DFT results

1. uncovered Rh(111) surface, reaction MoCl4* → MoCl3* + Cl* (further dissociation; following MoCl5 → MoCl4* + Cl*; the grafted Mo is bonded to three Rh of the surface), in-plane supercell area 0.99 nm²: rev-vdW-DF2//r2SCAN+rVV10 (remark: not checked against measurements; its electronic state is in doubt; r2SCAN+rVV10's magnetism here may be an artefact) reaction energy (negative = exothermic) 0.28 eV, ΔE_r to the product at the lowest-energy site found -0.27 eV
2. reaction CH2C(O)CHC(CH2)O* + O* → CH2C(O)CHC(CH)O* + OH* on the Ir(100) surface: rev-vdW-DF2 (remark: not checked against measurements) ΔE_r (each adsorbed species calculated separately) -0.10 eV
3. hydrogen loss from adsorbed CH3CCH2 (CH3CCH2* → CH3CCH* + H*) on the Ni/Si-terminated NiSi(010) slab with bulk axes b < a < c: r2SCAN+rVV10//rev-vdW-DF2 (remark: not checked against measurements) ΔE_r (each adsorbed species calculated separately) -0.27 eV
4. clean Ge(001)-(2×1) apart from the reaction site, reaction SiH2CH3* → SiH(CH3)* + H* (decomposition of an adsorbed fragment; the group's H moves to a surface Ge atom that is bonded to its site, and its Si atom bonds to a surface Ge atom that is bonded to its site) at neighbouring atoms of two dimers in one row (Ge-SiH2CH3 and Ge-H), in-plane supercell area 2.56 nm²: RPBE//r2SCAN+rVV10 (remark: not checked against measurements; the reference surface relaxed to a lower form) ΔE_r to the product at the lowest-energy site found 0.36 eV